{"formula": "polar orthorhombic (Pca21) Hf0.5Zr0.5O2 with Be on 3.12% of the cation sites and compensating vacancies on 1.56% of the O sites", "case": "fully relaxed, single Zr16Hf15BeO63 SQS", "xc": "r²SCAN+rVV10", "mean Bader charge of Be [e]": 1.76, "mean Bader charge of Hf [e]": 2.73, "mean Bader charge of Zr [e]": 2.69, "mean Bader charge of O [e]": -1.36}
{"formula": "monoclinic (P21/c) HfO2 with Be on 3.12% of the cation sites and compensating vacancies on 1.56% of the O sites", "case": "clamped to the polar phase's (001) plane at -2% biaxial strain, in its own lowest orientation, one quasi-random Hf31BeO63 cell", "xc": "r²SCAN+rVV10", "mean Bader charge of Be [e]": 1.76, "mean Bader charge of Hf [e]": 2.71, "mean Bader charge of O [e]": -1.36}
{"formula": "Be-doped tetragonal (P42/nmc) Hf0.5Zr0.5O2 with Be on 3.12% of cation sites and compensating vacancies on 1.56% of O sites", "case": "epitaxial constraint: polar phase (001), biaxial strain -2%, orientation of lowest energy for this phase, 1 SQS, Zr16Hf15BeO63", "xc": "r²SCAN+rVV10", "mean Bader charge of Be [e]": 1.76, "mean Bader charge of Hf [e]": 2.73, "mean Bader charge of Zr [e]": 2.69, "mean Bader charge of O [e]": -1.36}